We ran transition-state theory on optB88-vdW//r²SCAN+rVV10 (no better than guessing on published processes) on the initial uptake of tetrakis(dimethylamido)hafnium after the inhibitor bis(dimethylamino)dimethylsilane (100 Pa; a full layer wherever it stays) on Cu2O(100) with 5.6 bridging OH per nm² (a model of copper's native oxide) versus amorphous HfO2 with 6.7 OH per nm² (precursor at 10 Pa) (remark: r2SCAN+rVV10 missed its lab check on sticking probabilities; first steps on ideal surfaces, not a film's selectivity; one patch of a glass that a learned potential made; the limits are for a further step that takes 1 s or no time; this approach missed its lab check on selectivity; uptake on HfO2 is rough; uptake on oxidised Cu may be too high) and found that its lower bound of log10 of the oxidized-Cu-to-HfO2 uptake-rate ratio at 150 °C is 2.5, its lower bound of log10 of the oxidized-Cu-to-HfO2 uptake-rate ratio at 250 °C is 2.4, its lower bound of log10 of the oxidized-Cu-to-HfO2 uptake-rate ratio at 350 °C is 2.4, its upper limit of log10 of the uptake rate on oxidized Cu over that on HfO2 at 150 °C is 9.5, its upper limit of log10 of the uptake rate on oxidized Cu over that on HfO2 at 250 °C is 8.1 and its upper limit of log10 of the uptake rate on oxidized Cu over that on HfO2 at 350 °C is 7.2.